First-principles data

Q: What does r²SCAN give for tetragonal V5WMo4 [P4/mmm]?
A: The average QTAIM charge of V is 0.66 e, the average QTAIM charge of W is -0.78 e and the average QTAIM charge of Mo is -0.63 e.

Q: What does r²SCAN give for orthorhombic Ti3ZnGa4 [Pmna]?
A: The average QTAIM charge of Ti is 1.04 e, the average QTAIM charge of Zn is -0.29 e and the average QTAIM charge of Ga is -0.70 e.

Task: estimate the r²SCAN result for orthorhombic V12MnSi3 [Pmmm].
Answer: average QTAIM charge of V 0.47 e, average QTAIM charge of Mn -1.14 e and average QTAIM charge of Si -1.48 e

Q: What does r²SCAN give for monoclinic PdAu [C2/m]?
A: The average QTAIM charge of Pd is 0.07 e and the average QTAIM charge of Au is -0.07 e.

Q: What does r²SCAN+rVV10 give for tetragonal K10O3Br4 [I4/mmm]?
A: The average QTAIM charge of K is 0.80 e, the average QTAIM charge of O is -1.52 e and the average QTAIM charge of Br is -0.85 e.

Q: What does r²SCAN give for rhombohedral SrMg2Zn2Ge2 [R-3m]?
A: The average QTAIM charge of Sr is 1.38 e, the average QTAIM charge of Mg is 1.55 e, the average QTAIM charge of Zn is -0.59 e and the average QTAIM charge of Ge is -1.64 e.

Task: estimate the r²SCAN result for monoclinic AcAgS2 [P2_1/c].
Answer: average QTAIM charge of Ag 0.33 e, average QTAIM charge of Ac 2.09 e and average QTAIM charge of S -1.21 e

Task: estimate the r²SCAN result for orthorhombic CaLaMg10 [Pmmm].
Answer: average QTAIM charge of Ca 1.32 e and average QTAIM charge of La 1.11 e

Q: What does r²SCAN give for rhombohedral Sc3Pt4 [R-3]?
A: The average QTAIM charge of Sc is 1.70 e and the average QTAIM charge of Pt is -1.27 e.

Q: What does r²SCAN+rVV10 give for monoclinic Ba2SiTe2S2 [P2_1/m]?
A: The average QTAIM charge of Ba is 1.47 e, the average QTAIM charge of Si is 1.88 e, the average QTAIM charge of Te is -0.99 e and the average QTAIM charge of S is -1.42 e.

Task: estimate the r²SCAN+rVV10 result for trigonal Mg2Ga2Se2S3 [P-3m1].
Answer: average QTAIM charge of Mg 1.71 e, average QTAIM charge of Ga 1.15 e, average QTAIM charge of Se -0.74 e and average QTAIM charge of S -1.42 e

Task: estimate the r²SCAN+U result for monoclinic Ba2Bi2CuMgF14 [C2/c].
Answer: average QTAIM charge of Ba 1.76 e, average QTAIM charge of Bi 2.24 e, average QTAIM charge of Cu 1.42 e, average QTAIM charge of Mg 1.80 e and average QTAIM charge of F -0.80 e

Task: estimate the r²SCAN result for Be2(BO3)Cl [R-3c].
Answer: average QTAIM charge of Be 1.76 e, average QTAIM charge of B 2.44 e, average QTAIM charge of O -1.70 e and average QTAIM charge of Cl -0.86 e

Q: What does r²SCAN+rVV10 give for trigonal W3MoSe4S4 [P3m1]?
A: The average QTAIM charge of W is 1.37 e, the average QTAIM charge of Mo is 1.03 e, the average QTAIM charge of Se is -0.54 e and the average QTAIM charge of S is -0.74 e.

Task: estimate the r²SCAN result for trigonal Zr10Sn7 [P-31m].
Answer: average QTAIM charge of Zr 1.12 e and average QTAIM charge of Sn -1.60 e

Q: What does r²SCAN give for tetragonal Ca5Zn2Sb [I4/mcm]?
A: The average QTAIM charge of Ca is 1.25 e, the average QTAIM charge of Zn is -1.90 e and the average QTAIM charge of Sb is -2.45 e.